Simulation summary

a free-standing (001) film of 6 cation layers cut from polar orthorhombic (Pca21) HfO2, polar axis c, 1×2 cell, with 2 × (OH⁻ added on the positive face and H⁺ added on the negative face), doped with 2 Sm for Hf and 1 O vacancy per 52 Å² cell, dopants in the middle layers by r2SCAN on r2SCAN+rVV10 geometries (remark: not checked against measurements; the doped film is only metastable) -> solution energy (taking up bixbyite Sm2O3 and giving off monoclinic HfO2) -0.068 eV per Sm